First-principles data

Within G0W0 with spin-orbit coupling, cadmium telluromolybdate (space group P-421m) is found to have a calculated band gap of 5.01 eV. Experiment gives it a band gap of 3.59 eV (tetragonal).

LiCaNi2N2 (space group P-4m2) was studied in DFT-r2SCAN, where its calculated band gap equals 0.00 eV.

Within r2SCAN+rVV10, La3Th (space group P4/mmm) is found to have a calculated band gap of 0.00 eV.

Within DFT-HSE06, TlIO3 (space group R3m) is found to have a calculated band gap of 3.80 eV.